Zn8S7Se in Pm, +1.5% uniaxial strain along [010] by PET-MAD-S 1.6+D3(BJ) (machine-learned potential) -> energy relative to the unstrained cell 1.113 meV/atom, uniaxial stress, positive in tension 1.263 GPa
TaNbO5 in Cm, sheared by +4.5% between the [100] and [010] axes by r²SCAN -> mean distance to the nearest neighbour 1.873 Å, shortest distance from Ta to its first shell of neighbours 1.845 Å, longest distance from Ta to its first shell of neighbours 2.173 Å